Calculated properties

crystal & space group & method & remark & result & measured \\
\hline
orthorhombic zirconium diphosphide (ZrP2) & Pnma & DFT-r2SCAN & - & D_calc 5.03 g/cm³; cohesion energy 5.24 eV per atom; electronic density of states at the Fermi level N(E_F) 0.13 per eV per atom & density = 5.098 g/cm³ (X-ray) \\
monoclinic MgZn2Se3 & Cc & the Wannier-Mott model (on r2SCAN's masses and permittivity) & by the Wannier-Mott model & calculated electron–hole binding energy counted in the optical gap E_opt 0.05 eV & - \\